Within Boltzmann equation in r²SCAN, rutile ZnF2 is found to have an average κL (r2SCAN, 300 K) of 7.77 W/(m·K). Within HSE06, InLaBaTe3 (Imm2) is found to have a theoretical minimum vertical gap between the valence and conduction bands of 1.51 eV and a density of 5.43 g/cc. LuRu3H8 (Pm-3m) was studied in r2SCAN, where its magnetic moment equals 0.00 μB/atom. AlKTe2 (I4/mcm) was studied in r²SCAN, of the electrons alone, at long wavelengths, where its double refraction equals 0.287 and its index of refraction equals 2.390.